{"formula": "BaSnOS", "sg": "Pbcm", "xc": "r2SCAN+rVV10", "V_zz at the O nucleus [×10²¹ V/m²]": 5.80, "EFG asymmetry parameter η at the O site": 0.73, "magnitude of the O quadrupole coupling constant [MHz]": 3.59, "maximum oxygen nuclear quadrupole resonance (NQR) frequency [MHz]": 0.994, "V_zz at the S nucleus [×10²¹ V/m²]": 8.75, "EFG asymmetry parameter η at the S site": 0.02}
{"formula": "Y2RuAl3", "sg": "P63/mmc, hexagonal", "xc": "r2SCAN", "imaginary part of the dielectric constant due to interband transitions at 0.5 eV": 38, "imaginary part of the dielectric constant due to interband transitions at 0.75 eV": 37, "imaginary part of the dielectric constant due to interband transitions at 1 eV": 45, "imaginary part of the dielectric constant due to interband transitions at 1.25 eV": 31, "imaginary part of the dielectric constant due to interband transitions at 1.5 eV": 24, "imaginary part of the dielectric constant due to interband transitions at 2 eV": 21}
{"formula": "Yb5Sn3", "sg": "P63/mcm, hexagonal", "xc": "r2SCAN", "cell volume per atom [Å³ per atom]": 30.1}
{"formula": "La4BiTe2S", "sg": "P2/m", "xc": "r2SCAN+rVV10", "elastic shear modulus [GPa]": 32.6, "modulus of elasticity in tension [GPa]": 83.3, "Poisson coefficient": 0.28, "density [g/cm3]": 6.76, "bulk modulus −V(∂P/∂V) [GPa]": 62.5, "universal anisotropic index": 2.4}
{"formula": "Ti6AlBi2", "sg": "P-62m, hexagonal", "xc": "r2SCAN", "cell volume per atom [Å³ per atom]": 19.2}
{"formula": "LaPd5InP2", "sg": "P4/mmm", "xc": "r2SCAN", "E_form [eV/atom]": -0.87}
{"formula": "C20H20AgF6N4Sb", "sg": "I-4, tetragonal", "xc": "r2SCAN+rVV10", "occupation n_2p per C atom": 2.9, "VBM-referenced center of mass of the occupied C 2p partial DOS [eV]": -5.37, "occupation n_2p per N atom": 3.6, "VBM-referenced center of mass of the occupied N 2p partial DOS [eV]": -4.72, "occupation n_1s per H atom": 0.7, "VBM-referenced center of mass of the occupied H 1s partial DOS [eV]": -6.42}
{"formula": "Sr3Al3N5", "sg": "P-1, triclinic", "xc": "r2SCAN shifted to the HSE06 gap", "n(589 nm) at 23° from the b axis": 2.20, "RI at 589 nm (vibration direction 19° from a)": 2.23, "589 nm refractive index for polarization 40° off the c-axis": 2.26}
{"formula": "Y5NiCu4", "sg": "P4/mmm, tetragonal", "xc": "r2SCAN", "CIELAB lightness L*": 69, "CIE 1976 a* coordinate": 4, "b*": 6, "chroma C*": 7}
{"formula": "NaTl2USe4", "sg": "P2/m, monoclinic", "xc": "r2SCAN+rVV10", "b-axis electron effective mass [m_0]": 2.6, "effective mass m_n* for electrons 3° away from the c axis [m_0]": 4.3, "m_e* (3° from a*) [m_0]": 28}
{"formula": "NbPd3In2", "sg": "P4/mmm, tetragonal", "xc": "r2SCAN", "remark": "metallic, and in good metals electrons carry most of the heat", "Pugh's ratio B/G": 3.18, "speed of sound (longitudinal) [km/s]": 4.58, "shear sound velocity [km/s]": 2.15, "mean sound speed [km/s]": 2.42, "Debye temperature [K]": 281, "amorphous limit of the lattice thermal conductivity [W m⁻¹ K⁻¹]": 0.75}
{"formula": "Ca3Ag9In2", "sg": "Immm, orthorhombic", "xc": "r2SCAN", "intensity reflection coefficient at 450 nm [%]": 71, "intensity reflection coefficient at 550 nm [%]": 78, "intensity reflection coefficient at 633 nm [%]": 79, "intensity reflection coefficient at 650 nm [%]": 79}
{"formula": "YSc2Mg", "sg": "P4mm, tetragonal", "xc": "r2SCAN", "ħω_p [eV]": 2.36, "rms band velocity at the Fermi level [×10⁵ m/s]": 2.48, "resistivity–mean free path product (ρλ) [×10⁻¹⁶ Ω m²]": 25.1, "smallest principal plasma frequency [eV]": 1.63, "plasma frequency along the direction where it is highest [eV]": 2.65, "resistivity × MFP along the best axis [×10⁻¹⁶ Ω m²]": 21.2}
{"formula": "zircon-type CaCrO4", "xc": "r2SCAN", "average electron effective mass [m_0]": 1.50}
{"formula": "Li2Pb3HfS6", "sg": "C2/m, monoclinic", "xc": "r2SCAN", "E_form [eV/atom]": -1.14}
{"formula": "ferroelectric RbH2PO4", "sg": "Fdd2, orthorhombic", "xc": "r2SCAN shifted to the HSE06 gap", "refractive index at 589 nm for light polarized along a": 1.52, "refractive index along the b axis at 589 nm": 1.54, "n_c(589 nm)": 1.50, "lab value": "RbH2PO4 (I-42d): refractive index = 1.5434 (at 300 nm, in the basal plane), refractive index = 1.4775 (at 632.8 nm, along c, 298 K)"}
{"formula": "ScRh2PdB", "sg": "P4/mmm", "xc": "r2SCAN", "DOS at E_F [per eV per atom]": 0.040}
{"formula": "YAg2Zn3", "sg": "P6/mmm", "xc": "r2SCAN", "imaginary part of the dielectric constant due to interband transitions at 3 eV": 10, "imaginary part of the dielectric constant due to interband transitions at 5 eV": 6.8}
{"formula": "Sc3Zr2Al3", "sg": "Immm, orthorhombic", "xc": "r2SCAN", "occupation n_3d per Sc atom": 1.9, "Sc 3d-band center vs. E_F (occupied states) [eV]": -1.48, "occupation n_4d per Zr atom": 3.2, "Zr 4d-band center vs. E_F (occupied states) [eV]": -1.34, "occupation n_3p per Al atom": 2.5, "Al 3p-band center vs. E_F (occupied states) [eV]": -2.22}
{"formula": "NaFeIO6", "sg": "P312, trigonal", "xc": "r2SCAN", "cell volume per atom [Å³ per atom]": 12.5}
{"formula": "RbScSnI6", "sg": "P312, trigonal", "xc": "r2SCAN+rVV10 shifted to the HSE06 gap", "n_o(589 nm)": 2.39, "n_c(589 nm)": 2.17}
{"formula": "Y3GeO7", "sg": "C2221", "xc": "r2SCAN", "300 K effective density of valence-band states N_V [cm⁻³]": 8.2e+19, "ΔE to next VB (same spin) [eV]": 0.14, "energy offset to the valence-band maximum of the other spin channel [eV]": 0.08}
{"formula": "TlNBr", "sg": "P21/c, monoclinic", "xc": "r2SCAN+rVV10", "E_form [eV/atom]": -0.59}
{"formula": "C4H12AuN", "sg": "P4/nmm, tetragonal", "xc": "r2SCAN+rVV10", "computed smallest same-k valence-to-conduction gap with SOC [eV]": 3.39}
{"formula": "skutterudite SrPt4Ge12", "xc": "r2SCAN", "distance between the nearest platinum and germanium atoms [Å]": 2.51, "distance between the nearest strontium and germanium atoms [Å]": 3.35}
{"formula": "SmMnSi2", "sg": "Cmcm, orthorhombic", "xc": "r2SCAN", "ħω_p [eV]": 1.90, "rms band velocity at the Fermi level [×10⁵ m/s]": 2.98, "resistivity–mean free path product (ρλ) [×10⁻¹⁶ Ω m²]": 43.3, "smallest principal plasma frequency [eV]": 1.61, "plasma frequency along the direction where it is highest [eV]": 2.25, "resistivity × MFP along the best axis [×10⁻¹⁶ Ω m²]": 31.1}
{"formula": "ErNi2P2", "sg": "I4/mmm, tetragonal", "xc": "r2SCAN", "mean Bader charge on erbium atoms [e]": 1.67, "mean Bader charge on nickel atoms [e]": -0.05, "mean Bader charge on phosphorus atoms [e]": -0.78}
{"formula": "YMgB5O10", "sg": "P21/c, monoclinic", "xc": "r2SCAN", "V_zz at the Y nucleus [×10²¹ V/m²]": -11.5, "EFG asymmetry parameter η at the Y site": 0.51, "V_zz at the Mg nucleus [×10²¹ V/m²]": 1.64, "EFG asymmetry parameter η at the Mg site": 0.37, "magnitude of the Mg quadrupole coupling constant [MHz]": 7.91, "maximum magnesium nuclear quadrupole resonance (NQR) frequency [MHz]": 2.32}
{"formula": "SrPd5Sn2", "sg": "Immm, orthorhombic", "xc": "r2SCAN", "elastic shear modulus [GPa]": 20.6, "modulus of elasticity in tension [GPa]": 57.8, "Poisson coefficient": 0.41, "density [g/cm3]": 8.89, "bulk modulus −V(∂P/∂V) [GPa]": 99.2, "universal anisotropic index": 1.3}
{"formula": "Rb2PtAs", "sg": "Cmcm, orthorhombic", "xc": "r2SCAN+rVV10", "computed fundamental gap including spin–orbit effects [eV]": 0.00}
{"formula": "SrScAu2", "sg": "P4/mmm, tetragonal", "xc": "r2SCAN", "ħω_p [eV]": 4.81, "rms band velocity at the Fermi level [×10⁵ m/s]": 5.05, "resistivity–mean free path product (ρλ) [×10⁻¹⁶ Ω m²]": 11.4, "smallest principal plasma frequency [eV]": 3.96, "plasma frequency along the direction where it is highest [eV]": 5.19, "resistivity × MFP along the best axis [×10⁻¹⁶ Ω m²]": 10.1}
{"formula": "LaFeF6", "sg": "Fm-3m", "xc": "r2SCAN+U", "cell volume per atom [Å³ per atom]": 19.5}